Relaxed structures from a DFT study of these cases:
- Se on Si's site with added H near the interface of SiO2 on Si(001)
- Se on Si's site near the interface of SiO2 on Si(001)

They can include metastable forms and reference structures, such as a clean host or a free molecule. Learned potentials proposed many of the starting structures, and made any amorphous part.

A periodic cell (H6O86SeSi165), relaxed in r2SCAN:
258
Lattice="12.1738 0 0 0 12.1738 0 -0.3008 0.1299 29.8115" pbc="T T T"
O 5.969 6.049 0.098
Si 9.342 11.236 0.109
O 3.807 1.378 0.197
Si 2.458 8.943 0.392
Si 2.256 0.915 0.52
O 10.406 10.076 0.463
Si 4.481 5.533 0.637
Si 11.724 7.672 0.619
Si 7.099 10.547 0.619
Si 5.284 1.911 0.688
Si 11.898 3.902 0.714
Si 7.454 6.598 0.669
Si 9.553 3.27 0.885
O 9.854 0.282 1.025
Si 2.309 10.975 1.662
Si 3.507 7.326 1.809
Si 6.103 0.065 1.911
Si 1.11 2.427 1.926
Si 7.187 8.571 1.924
Si 10.898 9.424 1.91
Si 8.403 4.947 2.033
Si 12.092 5.861 1.967
Si 4.812 3.717 2.07
Si 9.647 1.387 2.219
Si 0.504 10.411 3.147
Si 4.155 11.551 3.125
Si 1.753 6.631 3.245
Si 5.305 7.992 3.232
Si 2.905 3.123 3.308
Si 9.026 9.082 3.313
Si 7.783 0.683 3.429
Si 11.581 1.775 3.427
Si 6.629 4.269 3.41
Si 10.24 5.547 3.375
Si 1.106 8.541 4.525
Si 3.527 1.198 4.555
Si 5.968 6.164 4.639
Si 4.715 9.793 4.605
Si 8.424 10.949 4.65
Si 10.873 3.666 4.671
Si 2.349 4.906 4.708
Si 9.636 7.337 4.747
Si 12.121 12.106 4.704
Si 7.172 2.468 4.794
Si 1.771 0.58 6.021
Si 5.289 1.828 6.032
Si 9.059 3.053 6.044
Si 0.511 4.29 6.034
Si 4.173 5.515 6.041
Si 7.78 6.732 6.041
Si 11.509 7.962 6.005
Si 2.899 9.146 5.966
Si 6.553 10.369 5.968
Si 10.255 11.546 6.012
Si 9.654 1.207 7.362
Si 1.143 2.437 7.351
Si 4.718 3.668 7.407
Si 8.425 4.883 7.366
Si 12.086 6.121 7.373
Si 3.529 7.345 7.371
Si 7.155 8.574 7.361
Si 10.877 9.76 7.395
Si 2.325 10.933 7.406
Si 5.95 12.173 7.366
Si 7.8 0.622 8.691
Si 11.495 1.811 8.69
Si 6.601 4.246 8.702
Si 10.25 5.508 8.713
Si 5.353 7.945 8.737
Si 8.993 9.198 8.681
Si 2.891 3.08 8.804
Si 1.723 6.705 8.756
Si 0.504 10.345 8.807
Si 4.146 11.558 8.761
Si 10.896 3.637 10.027
Si 5.978 6.072 10.036
Si 9.555 7.359 9.989
Si -0.083 0.045 10.121
Si 3.533 1.226 10.123
Si 7.204 2.428 10.064
Si 4.752 9.745 10.134
Si 8.421 11.014 10.083
Si 2.268 4.915 10.198
Si 1.059 8.462 10.158
Si 5.397 1.822 11.44
Si 9.057 3.069 11.357
Si 4.226 5.42 11.445
Si 7.788 6.714 11.388
Si 11.302 7.874 11.437
Si 1.724 0.637 11.527
Si 2.913 9.086 11.481
Si 6.607 10.394 11.451
Si 10.245 11.656 11.459
Si 0.4 4.303 11.563
Si 8.723 4.976 12.67
Si 11.12 5.858 12.701
Si 3.814 7.3 12.748
Si 10.816 9.775 12.737
Si 9.717 1.363 12.824
Si 4.95 3.646 12.85
Si 7.26 8.562 12.756
Si 2.296 10.91 12.831
Si 6.016 12.216 12.833
Si 1.216 2.514 12.918
Si 9.012 9.255 14.12
Si 0.434 10.245 14.142
Si 4.152 11.519 14.129
Si 7.866 0.778 14.152
Si 6.825 4.291 14.204
Se 2.143 6.566 14.188
Si 5.497 8.012 14.167
Si 11.531 2.013 14.266
Si 3.155 2.995 14.294
Si 11.38 6.266 14.95
Si 6.069 6.158 15.437
Si 8.358 11.091 15.434
Si 12.016 12.159 15.445
Si 3.616 1.06 15.635
Si 4.7 9.734 15.561
Si 7.264 2.443 15.732
Si 11.109 3.931 15.732
Si 2.711 4.83 15.703
Si 9.658 7.63 15.65
Si 0.707 8.377 15.66
Si 7.924 6.614 16.714
Si 2.663 9.212 16.757
Si 6.412 10.914 16.759
Si 10.199 11.573 16.816
Si 1.754 12.237 16.797
Si 9.007 3.641 16.89
Si 5.59 1.067 16.978
Si 0.821 4.392 17.06
Si 4.494 5.578 17.065
O 8.342 5.108 17.187
Si 11.078 8.735 17.167
O 2.196 10.716 17.238
O 10.627 10.225 17.667
H 9.881 0.478 17.788
H 5.035 4.39 17.792
O 0.57 5.851 17.759
O 7.686 7.549 18.024
O 2.974 8.327 18.123
O 6.927 10.171 18.147
O 1.316 0.765 18.204
O 1.237 3.395 18.284
O 9.348 3.15 18.418
O 11.321 7.917 18.56
Si 4.136 7.323 18.673
Si 11.797 6.426 18.936
Si 6.965 8.716 18.86
O 5.426 8.248 19.032
Si 1.666 2.065 19.09
O 10.493 5.491 19.054
Si 4.698 1.307 19.205
O 3.271 2.107 19.306
Si 9.755 4.172 19.619
O 4.458 11.968 19.799
O 3.732 6.688 20.132
O 5.705 2.117 20.183
O 7.795 8.847 20.236
O 0.527 6.447 20.254
O 8.458 4.654 20.43
O 0.833 1.947 20.475
O 10.814 3.404 20.532
H 2.204 11.04 20.521
O 6.104 5.73 20.784
Si 3.533 11.381 21.024
O 8.067 1.491 21.086
O 8.735 11.149 21.14
O 10.64 0.853 21.166
Si 11.586 2.179 21.214
H 2.378 8.194 21.27
Si 4.728 6.348 21.385
Si 6.612 2.039 21.517
Si 7.313 4.941 21.51
Si 8.117 9.715 21.561
Si 9.149 0.438 21.662
O 4.198 10.059 21.68
Si 0.585 6.972 21.768
O 1.8 8.009 22.015
O 6.772 3.534 22.111
O 11.346 7.675 22.097
O 3.417 0.348 22.168
O 5.101 7.689 22.2
O 4.039 5.231 22.324
O 6.72 9.855 22.352
O 9.187 9.025 22.536
O 5.915 1.092 22.645
Si 5.244 9.248 22.599
O 0.753 5.654 22.688
O 11.815 2.635 22.751
O 7.82 5.851 22.752
Si 4.38 1.135 23.196
O 3.922 2.678 23.161
O 10.004 4.568 23.225
O 9.035 0.52 23.275
Si 10.392 8.246 23.252
Si 3.899 4.223 23.582
Si 11.024 3.494 23.876
Si 8.977 5.647 23.866
O 9.754 7.036 24.131
Si 1.087 5.278 24.214
O 4.971 9.416 24.195
O 2.477 4.487 24.291
O 11.277 9.168 24.253
O 11.298 0.212 24.464
Si 9.853 0.918 24.6
O 4.259 0.441 24.663
O 5.058 4.496 24.687
O 10.104 2.505 24.76
O -0.069 4.286 24.782
O 1.705 11.977 24.954
O 1.147 6.644 25.058
O 4.808 7.038 25.126
O 8.382 5.102 25.258
Si 5.434 8.492 25.449
O 7.063 8.485 25.595
Si 0.23 12.146 25.604
Si 3.099 12.269 25.743
O 9.059 0.43 25.896
Si 4.948 5.609 25.859
Si 11.18 9.381 25.864
O 9.588 9.424 26.132
O -0.235 10.751 26.324
O 0.321 1.319 26.542
Si 1.123 7.372 26.496
O 2.262 8.522 26.5
Si 8.062 9.254 26.624
O 2.918 1.391 26.709
Si 7.747 5.065 26.736
O 11.868 8.132 26.653
O 3.33 11.001 26.716
O 3.673 5.25 26.766
O 6.28 5.74 26.754
O 7.44 10.74 26.813
O 4.822 8.957 26.879
O 7.453 3.542 27.175
Si 3.33 9.476 27.248
Si 8.261 12.085 27.178
Si 1.564 1.924 27.435
O 1.749 3.545 27.598
O 1.391 6.21 27.614
O 7.247 1.026 27.742
Si 2.477 4.998 27.811
O 8.733 5.863 27.751
O 8.141 8.454 28.025
Si 7.272 2.505 28.392
O 9.304 11.729 28.361
Si 8.728 7.138 28.786
O 3.02 9.384 28.837
O 1.271 1.202 28.859
H -0.181 4.273 29.115
O 5.88 2.607 29.232
H 6.012 10.464 29.187
O 8.549 2.774 29.34
O 3.16 5.122 29.275
O 10.259 7.418 29.309
O 0.662 8.452 29.798

A periodic cell (H6O86SeSi165), relaxed in r2SCAN:
258
Lattice="12.1738 0 0 0 12.1738 0 -0.3008 0.1299 29.8115" pbc="T T T"
O 0.961 8.337 0.003
O 5.967 6.082 0.103
Si 9.354 11.26 0.116
O 3.803 1.402 0.211
Si 2.456 8.961 0.405
Si 2.252 0.936 0.538
O 10.412 10.098 0.48
Si 4.478 5.563 0.64
Si 11.723 7.687 0.635
Si 7.109 10.578 0.631
Si 5.281 1.936 0.697
Si 11.901 3.922 0.73
Si 7.455 6.628 0.671
Si 9.553 3.295 0.892
O 9.876 0.314 1.017
Si 2.315 10.995 1.679
Si 3.513 7.352 1.825
Si 6.106 0.093 1.923
Si 1.109 2.448 1.947
Si 7.198 8.6 1.933
Si 10.902 9.442 1.925
Si 8.409 4.978 2.036
Si 12.097 5.879 1.985
Si 4.816 3.749 2.072
Si 9.656 1.408 2.219
Si 4.164 11.576 3.143
Si 5.319 8.023 3.241
Si 0.508 10.432 3.164
Si 2.912 3.156 3.314
Si 1.759 6.654 3.261
Si 9.033 9.106 3.332
Si 7.796 0.704 3.433
Si 11.575 1.799 3.449
Si 6.638 4.298 3.411
Si 10.241 5.569 3.388
Si 1.117 8.564 4.543
Si 3.538 1.236 4.561
Si 5.987 6.193 4.643
Si 4.74 9.821 4.625
Si 10.869 3.693 4.696
Si 2.358 4.932 4.724
Si 8.433 10.977 4.669
Si 12.118 12.126 4.722
Si 7.198 2.497 4.789
Si 9.644 7.357 4.763
Si 1.773 0.627 6.017
Si 5.323 1.853 6.02
Si 0.514 4.321 6.048
Si 4.196 5.544 6.041
Si 11.515 7.988 6.021
Si 2.921 9.172 5.973
Si 6.579 10.387 6.006
Si 10.252 11.575 6.046
Si 9.057 3.087 6.083
Si 7.793 6.75 6.063
Si 5.977 0.04 7.376
Si 9.664 1.245 7.403
Si 1.137 2.471 7.371
Si 4.771 3.693 7.385
Si 8.421 4.917 7.42
Si 12.091 6.149 7.391
Si 3.559 7.369 7.379
Si 7.183 8.578 7.401
Si 10.867 9.774 7.416
Si 2.351 10.985 7.378
Si 7.812 0.656 8.735
Si 11.49 1.877 8.749
Si 2.952 3.094 8.742
Si 1.744 6.739 8.745
Si 4.164 11.594 8.744
Si 6.592 4.284 8.768
Si 10.264 5.537 8.755
Si 5.376 7.951 8.775
Si 9.017 9.17 8.756
Si 0.521 10.422 8.752
Si -0.077 0.075 10.126
Si 3.562 1.265 10.095
Si 7.232 2.472 10.122
Si 10.896 3.713 10.12
Si 2.365 4.913 10.114
Si 5.975 6.107 10.148
Si 9.6 7.329 10.114
Si 1.109 8.57 10.072
Si 4.778 9.785 10.114
Si 8.421 11.014 10.1
Si 11.436 7.986 11.407
Si 2.926 9.168 11.427
Si 1.747 0.694 11.489
Si 5.393 1.851 11.454
Si 9.063 3.118 11.477
Si 0.572 4.298 11.488
Si 4.157 5.481 11.535
Si 7.807 6.687 11.52
Si 6.602 10.402 11.469
Si 10.243 11.657 11.452
Si 12.006 6.147 12.7
Si 9.681 1.318 12.837
Si 3.604 7.397 12.786
Si 7.17 8.55 12.799
Si 10.807 9.8 12.758
Si 2.335 10.986 12.763
Si 6.001 12.226 12.835
Si 1.202 2.509 12.921
Si 4.807 3.627 12.871
Si 8.444 4.872 12.932
Si 8.98 9.214 14.124
Si 0.478 10.388 14.06
Si 4.163 11.499 14.13
Si 7.83 0.759 14.173
Si 11.501 1.928 14.227
Si 10.353 5.53 14.209
Si 5.375 7.954 14.211
Si 3.092 2.941 14.328
Si 6.584 4.217 14.294
Se 1.705 6.692 14.266
Si 9.713 7.422 15.439
Si 8.373 11.078 15.446
Si -0.096 12.178 15.442
Si 5.988 6.14 15.517
Si 1.012 8.673 15.545
Si 3.619 1.033 15.623
Si 4.799 9.762 15.574
Si 10.977 3.745 15.651
Si 7.169 2.398 15.771
Si 2.73 4.56 15.914
Si 7.953 6.595 16.663
Si 10.281 11.444 16.736
Si 1.797 0.079 16.826
Si 2.851 9.325 16.813
Si 6.456 10.934 16.802
Si 8.931 3.567 16.899
Si 11.235 8.467 16.889
Si 5.545 1.052 17.019
Si 0.74 4.268 17.013
O 8.337 5.078 17.148
Si 4.473 5.466 17.167
O 10.722 9.959 17.281
O 2.321 10.782 17.341
O 0.48 5.766 17.617
H 10.035 0.155 17.905
O 7.832 7.617 17.931
H 5.233 4.446 17.958
O 3.059 8.342 18.119
O 1.291 0.748 18.221
O 6.914 10.167 18.194
O 0.875 3.32 18.347
O 9.273 3.107 18.436
O 11.382 7.826 18.379
Si 4.165 7.275 18.675
Si 11.772 6.335 18.843
Si 7.029 8.681 18.836
O 10.439 5.449 19.005
O 5.523 8.116 18.987
Si 1.556 2.066 19.105
Si 4.584 1.368 19.213
O 3.171 2.215 19.256
Si 9.713 4.143 19.614
O 4.306 12.037 19.805
O 5.601 2.152 20.206
O 0.469 6.36 20.184
O 3.722 6.729 20.163
O 7.831 8.807 20.23
O 8.432 4.652 20.437
O 0.794 1.89 20.524
O 10.78 3.393 20.534
H 2.131 10.997 20.603
O 6.085 5.735 20.802
O 7.987 1.465 21.067
O 8.706 11.142 21.144
Si 3.46 11.394 21.058
O 10.577 0.855 21.169
Si 11.539 2.166 21.229
H 2.438 7.965 21.15
Si 4.719 6.36 21.41
Si 6.547 2.039 21.514
Si 7.291 4.935 21.522
Si 8.122 9.692 21.554
Si 9.089 0.44 21.664
Si 0.561 6.944 21.683
O 4.223 10.106 21.677
O 1.75 8.027 21.822
O 6.745 3.528 22.117
O 11.339 7.656 22.061
O 3.347 0.354 22.212
O 5.072 7.704 22.222
O 4.019 5.241 22.336
O 6.729 9.82 22.351
O 9.204 9.026 22.529
O 5.861 1.087 22.643
O 0.771 5.661 22.648
Si 5.236 9.265 22.603
O 11.775 2.627 22.762
O 7.794 5.85 22.763
Si 4.334 1.14 23.214
O 3.893 2.688 23.18
O 9.972 4.565 23.213
Si 10.406 8.235 23.231
O 8.994 0.552 23.279
Si 3.878 4.234 23.596
Si 10.996 3.504 23.877
Si 8.963 5.652 23.865
O 9.76 7.032 24.114
Si 1.07 5.304 24.188
O 11.293 9.154 24.233
O 4.964 9.438 24.2
O 2.457 4.51 24.303
O 11.27 0.233 24.468
Si 9.824 0.939 24.602
O 4.239 0.453 24.686
O 5.044 4.51 24.694
O 10.083 2.524 24.777
O -0.093 4.32 24.757
O 1.126 6.672 25.031
O 1.682 12.002 24.959
O 4.796 7.054 25.135
O 8.38 5.119 25.267
Si 5.422 8.51 25.453
O 7.05 8.498 25.599
Si 0.205 12.164 25.606
Si 11.172 9.385 25.842
Si 3.073 12.281 25.757
O 9.036 0.447 25.9
Si 4.94 5.623 25.867
O 9.576 9.436 26.092
O -0.252 10.758 26.309
Si 1.107 7.381 26.48
O 2.25 8.527 26.501
O 0.3 1.328 26.56
O 11.853 8.141 26.646
Si 8.061 9.267 26.615
O 2.897 1.401 26.727
Si 7.743 5.077 26.743
O 3.297 11.01 26.725
O 3.669 5.259 26.776
O 6.276 5.752 26.757
O 7.437 10.75 26.822
O 4.808 8.978 26.882
O 7.449 3.552 27.179
Si 8.256 12.097 27.189
Si 3.312 9.485 27.254
Si 1.545 1.936 27.452
O 1.74 3.556 27.614
O 1.373 6.213 27.593
O 7.247 1.036 27.766
Si 2.466 5.013 27.814
O 8.728 5.872 27.762
O 8.162 8.469 28.016
Si 7.27 2.521 28.402
O 9.309 11.737 28.362
Si 8.731 7.154 28.789
O 3.01 9.392 28.844
O 1.258 1.219 28.881
H -0.172 4.294 29.133
O 5.877 2.628 29.239
H 6.023 10.491 29.199
O 8.546 2.801 29.348
O 3.146 5.162 29.281
O 10.26 7.429 29.324

A periodic cell (H6O86SeSi165, charge +1, net moment 1 μB), relaxed in r2SCAN:
258
Lattice="12.1738 0 0 0 12.1738 0 -0.3008 0.1299 29.8115" pbc="T T T"
O 0.963 8.333 0
O 5.967 6.079 0.099
Si 9.356 11.256 0.108
O 3.802 1.398 0.21
Si 2.457 8.958 0.398
Si 2.251 0.933 0.531
O 10.41 10.09 0.472
Si 4.478 5.56 0.632
Si 11.724 7.682 0.626
Si 7.11 10.575 0.622
Si 5.281 1.933 0.689
Si 11.9 3.918 0.721
Si 7.456 6.625 0.662
Si 9.553 3.289 0.883
O 9.88 0.303 1.02
Si 2.315 10.992 1.672
Si 3.514 7.349 1.818
Si 6.107 0.089 1.914
Si 1.107 2.445 1.941
Si 7.199 8.598 1.924
Si 10.902 9.437 1.916
Si 8.409 4.973 2.027
Si 12.097 5.874 1.978
Si 4.816 3.746 2.065
Si 9.656 1.403 2.212
Si 4.165 11.573 3.135
Si 5.321 8.02 3.232
Si 0.507 10.429 3.154
Si 2.911 3.153 3.305
Si 1.76 6.651 3.252
Si 9.033 9.104 3.324
Si 7.795 0.701 3.425
Si 11.574 1.797 3.443
Si 6.638 4.294 3.403
Si 10.241 5.565 3.379
Si 1.118 8.561 4.532
Si 3.538 1.234 4.55
Si 5.987 6.19 4.632
Si 4.743 9.817 4.616
Si 10.866 3.692 4.689
Si 2.358 4.929 4.715
Si 8.434 10.975 4.661
Si 12.118 12.122 4.713
Si 7.198 2.493 4.781
Si 9.644 7.354 4.752
Si 1.772 0.625 6.005
Si 5.322 1.848 6.01
Si 0.513 4.318 6.038
Si 4.196 5.541 6.029
Si 11.515 7.986 6.009
Si 2.922 9.17 5.96
Si 6.582 10.384 5.999
Si 10.253 11.575 6.038
Si 9.054 3.085 6.075
Si 7.793 6.747 6.052
Si 5.977 0.036 7.368
Si 9.663 1.245 7.397
Si 1.136 2.468 7.359
Si 4.771 3.691 7.372
Si 8.416 4.916 7.411
Si 12.089 6.148 7.379
Si 3.56 7.367 7.365
Si 7.188 8.573 7.394
Si 10.868 9.772 7.405
Si 2.351 10.983 7.366
Si 7.811 0.652 8.726
Si 11.492 1.877 8.742
Si 2.953 3.088 8.727
Si 10.262 5.535 8.741
Si 1.744 6.738 8.729
Si 0.52 10.423 8.738
Si 4.162 11.591 8.735
Si 6.587 4.282 8.76
Si 5.376 7.949 8.761
Si 9.023 9.168 8.75
Si -0.079 0.073 10.116
Si 3.562 1.264 10.085
Si 7.23 2.47 10.112
Si 10.892 3.714 10.11
Si 2.366 4.912 10.094
Si 5.974 6.108 10.137
Si 9.599 7.322 10.106
Si 1.108 8.569 10.056
Si 4.783 9.783 10.102
Si 8.42 11.011 10.092
Si 5.393 1.848 11.445
Si 11.437 7.996 11.399
Si 2.918 9.182 11.409
Si 10.241 11.656 11.443
Si 1.746 0.694 11.475
Si 9.061 3.112 11.466
Si 0.583 4.288 11.475
Si 4.152 5.471 11.525
Si 7.804 6.686 11.512
Si 6.6 10.403 11.461
Si 12.022 6.146 12.7
Si 9.676 1.313 12.83
Si 3.578 7.399 12.776
Si 7.157 8.546 12.79
Si 10.79 9.798 12.756
Si 2.332 10.992 12.76
Si 6 12.226 12.832
Si 1.194 2.501 12.917
Si 4.822 3.627 12.868
Si 8.45 4.871 12.917
Si 0.469 10.393 14.047
Si 8.962 9.208 14.123
Si 4.159 11.506 14.128
Si 7.831 0.752 14.172
Si 11.495 1.921 14.221
Si 10.358 5.522 14.208
Se 1.677 6.729 14.21
Si 5.358 7.953 14.211
Si 3.096 2.922 14.304
Si 6.599 4.213 14.294
Si 9.703 7.414 15.432
Si -0.101 12.18 15.443
Si 5.986 6.135 15.511
Si 1.022 8.658 15.522
Si 8.371 11.073 15.451
Si 3.618 1.023 15.639
Si 4.802 9.773 15.573
Si 10.966 3.731 15.653
Si 7.169 2.389 15.773
Si 2.743 4.48 15.966
Si 7.948 6.592 16.671
Si 10.284 11.434 16.739
Si 2.863 9.307 16.806
Si 6.459 10.936 16.813
Si 1.785 12.239 16.831
Si 8.92 3.56 16.909
Si 11.234 8.443 16.878
Si 5.546 1.051 17.031
Si 0.713 4.249 17.026
O 8.32 5.071 17.143
Si 4.49 5.462 17.178
O 10.76 9.949 17.25
O 2.267 10.742 17.312
O 0.492 5.756 17.612
H 10.04 0.128 17.921
H 5.235 4.41 17.935
O 7.837 7.622 17.928
O 3.061 8.316 18.102
O 1.295 0.722 18.234
O 6.915 10.166 18.198
O 0.862 3.288 18.339
O 9.267 3.1 18.439
O 11.387 7.811 18.366
Si 4.169 7.267 18.689
Si 11.777 6.324 18.844
Si 7.032 8.68 18.845
O 10.446 5.432 18.981
O 5.524 8.113 18.972
Si 1.552 2.046 19.115
Si 4.579 1.362 19.225
O 3.168 2.215 19.242
Si 9.716 4.137 19.619
O 4.29 12.029 19.796
O 5.596 2.146 20.21
O 0.469 6.353 20.183
O 3.724 6.723 20.169
O 7.832 8.802 20.234
O 8.438 4.659 20.431
O 0.795 1.881 20.532
O 10.79 3.39 20.527
H 2.123 10.992 20.61
O 6.085 5.728 20.797
O 7.984 1.455 21.056
O 8.711 11.136 21.139
Si 3.454 11.387 21.064
O 10.575 0.853 21.162
Si 11.537 2.16 21.236
H 2.442 7.961 21.162
Si 4.724 6.353 21.42
Si 6.55 2.033 21.517
Si 7.295 4.934 21.522
Si 8.123 9.691 21.56
Si 9.088 0.435 21.661
Si 0.557 6.941 21.686
O 4.219 10.098 21.673
O 1.739 8.032 21.817
O 6.755 3.523 22.111
O 11.331 7.65 22.052
O 3.352 0.354 22.207
O 5.08 7.703 22.217
O 4.02 5.237 22.341
O 6.724 9.827 22.344
O 9.2 9.021 22.534
O 5.864 1.082 22.644
O 0.772 5.659 22.647
Si 5.236 9.265 22.605
O 11.771 2.625 22.764
O 7.794 5.852 22.759
Si 4.337 1.137 23.217
O 3.898 2.686 23.175
O 9.967 4.559 23.208
Si 10.406 8.23 23.232
O 8.992 0.554 23.273
Si 3.876 4.229 23.602
Si 10.991 3.503 23.881
Si 8.962 5.649 23.864
O 9.763 7.026 24.113
Si 1.068 5.301 24.189
O 11.298 9.149 24.228
O 4.963 9.435 24.198
O 2.452 4.5 24.3
O 11.268 0.231 24.464
Si 9.821 0.936 24.6
O 4.239 0.449 24.685
O 5.042 4.504 24.697
O 10.078 2.522 24.778
O -0.099 4.322 24.756
O 1.129 6.669 25.029
O 1.682 12.002 24.954
O 4.8 7.05 25.131
O 8.375 5.115 25.262
Si 5.424 8.506 25.452
O 7.051 8.494 25.593
Si 0.205 12.162 25.601
Si 11.173 9.383 25.837
Si 3.071 12.278 25.756
O 9.029 0.442 25.894
Si 4.94 5.621 25.868
O 9.577 9.435 26.083
O -0.251 10.756 26.304
Si 1.105 7.379 26.479
O 2.25 8.523 26.501
O 0.298 1.326 26.555
O 11.852 8.139 26.643
Si 8.063 9.263 26.609
O 2.896 1.398 26.725
Si 7.741 5.071 26.74
O 3.296 11.007 26.723
O 3.666 5.261 26.774
O 6.274 5.748 26.76
O 7.437 10.744 26.823
O 4.809 8.974 26.88
O 7.448 3.546 27.173
Si 3.313 9.482 27.249
Si 8.252 12.092 27.185
Si 1.542 1.934 27.446
O 1.737 3.554 27.61
O 1.369 6.211 27.593
O 7.242 1.029 27.764
Si 2.462 5.011 27.811
O 8.729 5.863 27.759
O 8.167 8.464 28.009
Si 7.268 2.515 28.395
O 9.31 11.738 28.357
Si 8.734 7.147 28.78
O 3.013 9.39 28.841
O 1.255 1.218 28.877
H -0.17 4.29 29.126
O 5.876 2.627 29.235
H 6.019 10.486 29.193
O 8.544 2.793 29.343
O 3.143 5.158 29.279
O 10.261 7.42 29.319
